First-principles data

We ran scalar-relativistic MP2 on an isolated neutral B–Br atom pair (most stable electronic state found, E = 0 for the dissociated atoms) (remark: not checked against measurements) and found that its interaction energy (0.125 Å apart) is 8360.5 eV, its interaction energy (0.15 Å apart) is 6031.4 eV, its interaction energy (0.2 Å apart) is 3447.6 eV, its interaction energy (0.25 Å apart) is 2183.9 eV, its interaction energy (0.3 Å apart) is 1495.6 eV and its interaction energy (0.35 Å apart) is 1062.3 eV.
When the band of the wag of NH2 bonded to Ga (mixed with the torsion of NH3 bonded to Ga; the 2nd highest in wavenumber of 3 such; 3 modes per cell) on GaN(0001), with NH2 on three in four of the top Ga atoms and NH3 on the rest (1.0 nm² cell) is calculated with DFT (PBEsol) (remark: not checked against measurements; the slab has an unscreened polarization field; rough, from few k-points), the infrared intensity (per cell, summed over both in-plane directions) is 140 km/mol.